alpha-quartz silica, Cu–C complex (Cu$_{i}$–C$_{O}$), charge 0, spin 1/2, about C1 symmetry, nucleus: Cu with 1 C at 1.82 Å and 1 O at 1.94 Å, part of the defect, 1.82 Å from the atom with the most spin by PBEsol on HSE06 geometries (remark: not checked against measurements) => quadrupole coupling eQVzz/h of ⁶³Cu 39.9 MHz